Computed values

SnZrHfS6 in R3, pressure: 2 GPa; HSE06+D3(BJ); calculated direct gap Eg,dir 1.827 eV
YNaCs2Cl6 in Fm-3m; r2SCAN; calculated direct gap Eg,dir 5.652 eV
Li2SiO3 in Cmc21; WC; calculated direct gap Eg,dir 5.607 eV
SnHfSe4 in P2/m, constrained to the HfTiSe4 lattice; HSE06+D3(BJ) (remark: doubtful); calculated direct gap Eg,dir 0.982 eV